Simulation summary

1. clean (0001) surface of ruthenium, band of the up-and-down vibration of H bonded to three Ru (one mode per cell) at the reacting site after the step N2H4 → NHNH2* + H* (N2H4 dissociates at a bond to H), 1.0 nm² cell: r2SCAN+rVV10 (remark: not checked against measurements; the product may have lower forms) infrared intensity (per cell, field normal to the surface) 0.0 km/mol
2. Si2ON2 (disilicon dinitride oxide) (space group No. 36), interstitial copper: HSE06 (remark: a lower state may be missing; the carriers may be the host's own; less sure for a partly filled d or f shell; the host's gap may be too narrow; this method missed its lab check) transition level above valence band (+1/-1) 4.79 eV, transition level below conduction band (+1/-1) 1.81 eV
3. rutile magnesium difluoride, interstitial carbon: r2SCAN with HSE06 band edges (remark: a lower state may be missing; the guest may have taken a host atom's site; a further charge may be stable) lowest stable charge -3 e
4. pristine (001) facet of C54-type TiSi2, surface Si atom (bonded to 2 Si and 4 Ti, and to Si of the adsorbate; 0.2 Å below the adsorbate-free surface's top heavy atom) beside intact adsorbed trisilylamine, coverage 0.64 per nm²: r2SCAN+rVV10 (remark: the thin slab distorts; the surface is metastable, as it has a lower form; at best metastable, as a reacted form is lower; a bond of the surface opens) shortest bond length Si-Si 2.35 Å, longest bond length Si-Si 2.61 Å, shortest bond length Si-Ti 2.50 Å, longest bond length Si-Ti 2.74 Å, bond length Si-Si (to the adsorbate) 2.46 Å
5. MoCl3(ads) on Si-terminated MoSi2(112), tetragonal phase: r2SCAN+rVV10//rev-vdW-DF2 (remark: the same calculation in rev-vdW-DF2 missed its lab check on binding energies; some starts fell apart, so it may be short-lived) harmonic free energy of adsorption at 10 Pa (200 °C) -3.34 eV, harmonic free energy of adsorption at 10 Pa (300 °C) -3.06 eV, harmonic free energy of adsorption at 10 Pa (400 °C) -2.77 eV
6. the gas-phase reaction ReF5 → ReF4 + F: a collision-limit estimate on ωB97M(2)//PBE0-D3(BJ) (remark: not checked against measurements) log10 of an upper bound on the high-pressure rate constant in s⁻¹ (200 °C) -25.7, log10 of an upper bound on the high-pressure rate constant in s⁻¹ (300 °C) -18.3, log10 of an upper bound on the high-pressure rate constant in s⁻¹ (400 °C) -13.1
7. a-InGaZnO4 obtained at a quenching rate of 270 K ps⁻¹, H atom (neighbours Ga at 1.60 Å (which has 3 O); nearest O at 2.54 and 2.55 Å) at an O vacancy holding one H (charge +1; as H on metal; the missing O was bonded to 2 In and 2 Ga; nearest metals Ga at 1.9 Å, In at 2.2 Å, Ga at 2.6 Å, In at 2.8 Å and In at 3.5 Å): r2SCAN (remark: such values missed their lab check, which had only other elements; a learned potential made the glass) quadrupole coupling C_Q of ²H 0.065 MHz, field-gradient asymmetry η 0.13
8. amorphous TiO2 surface bearing 4.1 OH groups per nm², reaction O-[C3H9Si]* + Ru(EtCp)2 → O-Ru(EtCp)* + [C3H9Si]EtCp (Ru(EtCp)2 = bis(ethylcyclopentadienyl)ruthenium) at a full inhibitor layer of (dimethylamino)trimethylsilane (bound by SiMe3(NMe2) + H* → SiC3H9* + C2H7N; 3.4 per nm²), 1.46 nm² cell, gas at 10 Pa: transition-state theory on r2SCAN+rVV10 (remark: not checked against measurements; one patch of a glass that a learned potential made; with estimated vibrations) Arrhenius activation energy of desorption of the gaseous product (250 °C) 0.97 eV, log10 of the prefactor of desorption of the gaseous product in s⁻¹ (250 °C) 18.1, log10 of the rate constant of desorption of the gaseous product in s⁻¹ (250 °C) 8.8